First-principles data

[r²SCAN] Au2 Cu3 In1 Sn6 [P3̄m1, no. 164]: E_form = -0.02 eV atom⁻¹
[r²SCAN] Hf1 P2 Sb2 Zr3 [P3m1, no. 156]: E_form = -1.25 eV atom⁻¹
[r²SCAN] Ca1 Cd1 Cu4 O6 [Pmm2, no. 25]: E_form = -1.22 eV atom⁻¹
[r²SCAN] Hg1 S2 Sn1 [P1̄, no. 2]: E_form = -0.31 eV atom⁻¹
[MACE-MPA-0 (machine-learned potential)] Tl2Cu2GeTe4 [Fmm2]: E_form = -0.18 eV atom⁻¹
[rSCAN] ZrTiO4 [P-421m] (remark: doubtful: it includes the strain energy of another functional's geometry): E_form = -3.49 eV atom⁻¹ [experiment: ZrTiO4 (Pbcn): formation enthalpy -2024.1 kJ/mol (298 K)]
[GGA-PBEsol] HfZr3S8 [P2/m], sheet, 1 layer (remark: doubtful: it includes the strain energy of another functional's geometry): E_form = -1.65 eV atom⁻¹
[SCAN+rVV10] C2 O1 Zr6 [Pnnm, no. 58] (remark: doubtful: it includes the strain energy of another functional's geometry): E_form = -1.16 eV atom⁻¹
[optB88-vdW] Hg4 Mg2 S1 Se5 [P1, no. 1] (remark: doubtful: it includes the strain energy of another functional's geometry): E_form = -0.54 eV atom⁻¹
[LDA] LaZn2In [Pmma] (remark: doubtful: it includes the strain energy of another functional's geometry): E_form = -0.39 eV atom⁻¹
[LDA] S4 Se2 Ta1 W2 [Cm, no. 8], 2D form, 1-layer (remark: doubtful: it includes the strain energy of another functional's geometry): E_form = -0.91 eV atom⁻¹
[vdW-DF3-opt1] In1 K1 Te2 [I4/mcm, no. 140]: E_form = -0.74 eV atom⁻¹